DFT results

Calculations on NaLiCdO2 (No. 156) (-3% equibiaxial strain in (11-20)) with DFT-HSE06 yield a theoretical energy band gap of 2.5 eV.